Simulation summary

Q: What does DFT (r2SCAN) give for monoclinic KLiMnO2 (C2/m, #12) (magnetic ordering: ferromagnetic)?
A: The magnetization M is 1.00 μ_B/atom.